r2SCAN+rVV10 predicts that Y2AsS (R-3m, No. 166) has an elongation of the Wulff polyhedron of 1, a flatness of the Wulff construction of 1.008, a fraction of the Wulff shape covered by the predominant {hkl} family of 99 %, a weighted surface energy γ̄ (Wulff shape) of 0.90 J/m2, a nanoparticle formation energy (size 5 nm) of -1.914 eV per atom and a Wadell sphericity of the Wulff polyhedron of 0.81. r2SCANh gives Zn16Si7CO32 (Cm) an E_f of -2.18 eV per atom. the study of a defect (r2SCAN, against HSE06's band edges) predicts that Li on Mg's site in antifluorite Mg2Ge (Fm-3m) has a defect formation energy (DFE) with EF at the center of the band gap, under defect-favoring growth conditions of 0.01 eV. DFT-r2SCAN gives the Cd2Ge2AsP3 (101) surface (C2, No. 5) an E_surf of 0.70 J/m2. r2SCAN+rVV10 predicts that Er4GeTe3 (Cmmm, No. 65) has an incompressibility of 71 GPa. r2SCAN+rVV10 predicts that RhSn2 (Cmce, No. 64) has a magnetic moment per atom of 0.00 μB per atom. r2SCAN+rVV10 predicts that Li3LaAs2 (P-3m1, No. 164) has a crystal density of 4.49 g/cm3, a formation energy with respect to competing phases of -22 meV/atom and an energy of cohesion of 3.71 eV per atom. DFT-r2SCAN gives Nb3MoRu (Cmcm, No. 63) an elongation of the Wulff polyhedron of 1, a flatness of the Wulff construction of 1, a weighted surface energy γ̄ (Wulff shape) of 2.763 J/m2, a nanoparticle formation energy (size 5 nm) of 0.108 eV per atom and a Wadell sphericity of the Wulff polyhedron of 0.96. DFT-PBEsol gives Ti4Zn3Ga (Pmmm, No. 47) an E_f of -0.30 eV per atom. DFT-r2SCAN predicts that HfSiO4 (F-43m, No. 216) has an incompressibility of 115 GPa. r2SCAN+U predicts that MgNi7Al16O32 (Cm) has a magnetic moment per atom of 0.04 μB per atom. DFT-r2SCAN gives the Pd17In4Se4 (110) surface (I4/m, No. 87) a DFT-r2SCAN adsorption energy of atomic hydrogen of -0.47 eV, a CO adsorption energy (r2SCAN) of -1.922 eV and an E_ads(H) − E_ads(CO) (r²SCAN) of 1.45 eV. DFT-r2SCAN predicts that ZrTiC (Imma, No. 74) has a modulus of rigidity of 76 GPa and a tensile modulus of 192 GPa. DFT-r2SCAN gives AgHg4Se5 (R3m) a magnetic moment per atom of 0.00 μB per atom. r2SCAN+rVV10 predicts that chalcopyrite CuAlSe2 has a crystal density of 4.83 g/cm3 and an energy of cohesion of 4.06 eV per atom. When it is measured, the density is 4.7 g/cm³ (chalcopyrite). DFT-r2SCAN gives Ca3Pt2Ga (Fd-3m, No. 227) a modulus of rigidity of 32 GPa and a tensile modulus of 84 GPa.